Simulation summary

rev-vdW-DF2//r2SCAN+rVV10 gives the reaction O-H* + Mo(C6H6)2 → O-Mo(C6H6)(C6H6·H)* on SiOCH, modeled as methylated amorphous SiO$_{2}$ with 2.8 Si-CH$_{3}$ and 1.4 OH per nm² (surface cell area 1.45 nm²) (remark: r2SCAN+rVV10 missed its lab check on barriers; a lower path may exist; a structure isn't fully relaxed; one patch of a glass that a learned potential made; the slab may have a lower form) a TS energy relative to separated reactants of 0.78 eV.